At the PBEsol level, W substituting for Ta (site 1 of 5) in Ta5Nb5C2N3 (space group P3m1) (6.67% W) shows a D(E) averaged from about 0.4 eV below to about 0.4 eV above E_F of 0.388 states/eV per atom.

According to SevenNet-0 (machine-learned potential), Cd at the Cu position in CuRbO (space group I4/mmm) (on 1 of 12 sublattice sites) has a substitution energy of 0.60 eV.

According to PET-OMat-S (machine-learned potential), La₄Sr₃BaN₄Se₄ (space group P1) has a K_0 of 41 GPa.

According to MACE-MPA-0 (machine-learned potential), a neutral Y vacancy (next to 2 N and 4 O) in Y₃NO₃ (space group R3̄m) (vs. pure elements, 28 atoms/cell) has an energy of formation of 8.16 eV.

At the PBEsol level, ordered Ba₂As₀.₅P₀.₅ (space group P4/mmm) shows a D(E) averaged from about 0.2 eV below to about 0.2 eV above E_F of 0.808 states/eV per atom, a modulus of rigidity (Hill average) of 10.34 GPa, a Hill Young's modulus E_H of 27.88 GPa, an elastic constant C11 of 44.49 GPa, an elastic constant C12 of 30.40 GPa and an elastic constant C13 of 17.56 GPa.

According to r²SCAN, the (001) facet of Ni₂B (space group Pnma) (9.3-Å-thick slab) has a D(E) averaged from about 0.2 eV below to about 0.2 eV above E_F of 0.546 states/eV per atom.

At the HISS level, the (010) surface of MnGa2O4 (space group C2/m) (7.5 Å film) (remark: not the ground state) shows a total magnetic moment per atom of 0.71 μB/atom.

According to DD-r2SCANH, Zn₂HgSe₃ (space group Cc) has a calculated largest gap near E_F of 1.632 eV and a calculated electronic gap between occupied and empty levels of 1.632 eV.

At the HSE06 level, the (100) facet of perovskite HfCaS₃ (10.4-Å-thick slab) shows a specific surface energy of 0.66 J/m².

At the PBEsol level, the (11-20) surface of ScHf3C2S2 (space group P3m1) (8.4 Å film) shows a calculated band gap of 0.00 eV.

According to rVV10, Rh at the Hf position in 1T-HfTe₂ (on 1 of 9 sublattice sites) has a substitution energy of 1.74 eV.

At the SOGGA11 level, Se at the P position (site 1 of 3) in W₂P₃ (space group C2/m) (on 1 of 18 sublattice sites) (remark: doubtful: it includes the strain energy of another functional's geometry) shows a substitution energy of 0.53 eV.